Simulation summary

* V2AlC MAX phase, chromium at the aluminum position (Cr_Al), 25% Cr-doped: r²SCAN near-Fermi-level density of states (DOS, window half-width ≈ 0.4 eV) 0.544 states/eV per atom
* CoNi7 (P-6m2), neutral Co-on-Ni antisite (site 3 of 3), 24-atom cell: r²SCAN+rVV10 near-Fermi-level density of states (DOS, window half-width ≈ 0.4 eV) 1.273 states/eV per atom, spin polarisation of the electronic states near the Fermi level -78.31 %, net spin magnetization integrated over the cell 22.37 μ_B, highest spin moment of any atom 2.057 μ_B
* MgFeF4 (C2/c): BEEF-vdW (remark: doubtful: it includes the strain energy of another functional's geometry) formation energy from the elements -2.8 eV per atom
* Zr2Cu (1 1 0) surface (I4/mmm), t_film = 6.8 Å: GGA-PBEsol vacuum work function 3.9 eV
* La3Co2Ni4 (C2/m): PET-OMat-S (machine-learned potential) compression modulus 86 GPa
* La2Rh3PtP4 (C222), neutral Pt-on-Rh antisite (4-fold site), 30-atom cell, from the pure elements: HSE (remark: doubtful: it includes the strain energy of another functional's geometry) formation energy E_f 0.0 eV
* In4Ga3AlSb8 (Pm): r²SCAN lattice parameter along the a axis 7.769 Å, b 4.471 Å, cell length c 14.74 Å
* Cu4MnSe4 (0 0 1) surface (I-42m), t_film = 11.1 Å: r²SCAN vacuum work function 4.6 eV
* Ti2C, (100) slab, ~10 Å thick: HISS near-Fermi-level density of states (DOS, window half-width ≈ 0.2 eV) 0.650 states/eV per atom
* ordered AlP0.625As0.375 (Cm): GFN1-xTB (tight binding) Voigt–Reuss–Hill shear modulus 34.37 GPa, Young's modulus E in the Hill approximation 88.42 GPa, isotropic Poisson ratio (VRH) 0.286, estimated Vickers hardness (empirical correlation) 5.190 GPa
* D022 TaAl3, gold at the aluminum position (AuAl) (site 1 of 2), site fraction 1/27: HSE substitutional energy 0.8 eV
* Zr3InC (Cmcm): GGA-PBEsol near-Fermi-level density of states (DOS, window half-width ≈ 0.4 eV) 0.682 states/eV per atom
* NbW3S6Se2 (P-6m2), neutral vacant sulfur site (VS) (site 1 of 3), cell size N_atoms = 36: r²SCAN+rVV10 average outward displacement of the defect's nearest neighbors -0.024 Å, greatest distance moved by any host atom 0.050 Å
* Sc3Au2Ga4 (C2/m), silicon at the gallium position (SiGa) (next to 1 Au and 2 Ga), site fraction 1/16: r²SCAN substitutional energy 0.3 eV
* Y5Ge3 (P6_3/mcm), cobalt at the germanium position (CoGe), 16.7% Co-doped: r²SCAN near-Fermi-level density of states (DOS, window half-width ≈ 0.4 eV) 0.631 states/eV per atom
* Sr3MoO6 (P2_1/c), phosphorus at the oxygen position (PO) (site 3 of 3), site fraction 1/24: HSE mean nearest-neighbor distance dNN of the dopant site 1.695 Å, ΔV_atom/V_atom 2.338 %
* akimotoite (MgSiO3) (R-3), gallium at the silicon position (GaSi), site fraction 1/8: HSE (remark: doubtful: it includes the strain energy of another functional's geometry) substitutional energy 6.0 eV
* La3Te2S (P-3m1), (11-20) surface, 8.6 Å film: HSE (remark: doubtful: it includes the strain energy of another functional's geometry) surface energy σ 0.8 J m⁻²
* LuCuCoP2 (I-4m2): MACE-MPA-0 (machine-learned potential) (remark: without LO-TO splitting) ω_max(Γ) 359 cm⁻¹
* Ti3C2O (C2/m), neutral vacant titanium site (VTi) (site 1 of 2), 36-atom simulation cell, with respect to the elemental phases: MACE-MPA-0 (machine-learned potential) formation energy E_f 4.9 eV
* Ga6AlP3As4 (Cm), neutral vacant arsenic site (VAs) (site 1 of 4), cell size N_atoms = 42: HSE calculated largest eigenvalue gap in the neighborhood of the Fermi level 0.299 eV, calculated HOMO-LUMO gap 0.000 eV, highest spin moment of any atom 0.142 μ_B
* RuIr8, (110) slab, roughly 12 Å in thickness, a {100} face of the cubic parent, outermost iridium substituted with cobalt: HSE calculated band-gap energy 0.0 eV
* ordered Mg0.25Cd0.375Hg0.375Se0.25Te0.75 (P1): GAM (remark: doubtful: it includes the strain energy of another functional's geometry) formation energy from the elements -0.3 eV per atom
* In5GaP2Sb4 (P1), cadmium at the indium position (CdIn) (site 3 of 5), site fraction 1/10: r²SCAN lattice parameter along the a axis 4.382 Å, b 7.669 Å, cell length c 11.79 Å, mean dopant–neighbour distance over the 4 closest atoms 2.713 Å, ΔV_atom/V_atom -0.621 %